crystal  space group  case  functional  remark  Seebeck coefficient at 300 K and a carrier concentration of 1e+18 cm⁻³ [uV/K]  Seebeck coefficient at 300 K and a carrier concentration of 1e+19 cm⁻³ [uV/K]  Seebeck coefficient at 300 K and a carrier concentration of 1e+20 cm⁻³ [uV/K]  Seebeck coefficient at 300 K and a carrier concentration of 1e+21 cm⁻³ [uV/K]
Sc3IrC4  C2/m  electrons  r²SCAN with spin–orbit coupling  The undoped crystal's own electrons and holes change the coefficient by 10 μV/K or more up to 10²¹ per cm³ at 300 K, up to 10²¹ at 600 K and up to 10²¹ at 900 K, and the second set's often at heavier doping and lower temperature too. Those values, of which some even have their sign reversed, hang on the overlap, and on giving electrons and holes the same relaxation time. r2SCAN can close a real gap  26  25  23  -21
half-Heusler TiPtGe  F-43m, cubic  free holes  r²SCAN with spin–orbit coupling  The undoped crystal's own electrons and holes change the coefficient by 10 μV/K or more up to 10¹⁹ per cm³ at 900 K, and the second set's often at heavier doping and lower temperature too. Those values hang on the gap, and on giving electrons and holes the same relaxation time  585  388  199  65
BaAlTaO<sub>5</sub>  C2/c, monoclinic  free holes  r²SCAN with spin–orbit coupling  -  708  510  315  137
Ba2SrMoO6  C2/m  electrons  HSE06 with spin–orbit coupling  -  -552  -357  -187  -65
CaAu<sub>2</sub>F<sub>8</sub>  I422, tetragonal  free holes  r²SCAN with spin–orbit coupling  -  766  568  372  190
LiBiO<sub>2</sub>  Ibam, orthorhombic  free holes  HSE06 with spin–orbit coupling  -  607  409  211  37
Ba<sub>3</sub>SnTeS<sub>4</sub>  Cmcm, orthorhombic  free carriers (electrons)  HSE06 with spin–orbit coupling  -  -442  -251  -96  -28
sodium yttrium borohydride  Cmcm, orthorhombic  free carriers (electrons)  HSE06 with spin–orbit coupling  -  -549  -352  -161  -41
Ca<sub>4</sub>Hf<sub>4</sub>O<sub>11</sub>  Pm, monoclinic  free carriers (electrons)  r²SCAN with spin–orbit coupling  The undoped crystal's own electrons and holes change the coefficient by 10 μV/K or more up to 10¹⁸ per cm³ at 900 K, and the second set's often at heavier doping and lower temperature too. Those values hang on the gap, and on giving electrons and holes the same relaxation time. r2SCAN usually makes a gap too narrow. HSE06 gives these bands a gap of 1.52 eV  -505  -310  -134  -47
CsTh2(PO4)3  C2/c  electrons  HSE06 with spin–orbit coupling  The electrons are so heavy that they may hop rather than move in bands, which the calculation assumes  -797  -598  -400  -200
Mg2ZnTeO6  R3  holes  HSE06 with spin–orbit coupling  -  759  561  366  189
Al<sub>2</sub>Te<sub>5</sub>  C2/m, monoclinic  free carriers (electrons)  HSE06 with spin–orbit coupling  -  -436  -243  -95  -39